We ran LDA on HfAl₂SnO₆ in #123 and found that its computed minimum direct energy gap is 2.200 eV. When PbSi₃C₄ in #156 (+0.75% [11-20] uniaxial strain) is calculated with r2SCAN0, the computed minimum direct energy gap is 2.743 eV. We ran PBE+D3(BJ) on IrTe2 in P-3m1 and found that its lowest zone-centre optic mode frequency (negative when imaginary) is 122.9 cm^-1. When cubic CeO₂ is calculated with GGA-PBEsol, the mh* (harmonic average over directions) is 1.348 m0.